Calculated properties

r²SCAN+rVV10 predicts that the reaction W(CO)6 → W(CO)5* + CO* (dissociative adsorption) on bare Pt(111) (1.07 nm² cell) (remark: its electronic state is in doubt) has a W-C distance at the transition state (a bond that the reaction breaks) of 2.75 Å and a lower bound on the transition state's imaginary frequency of 127 cm-1.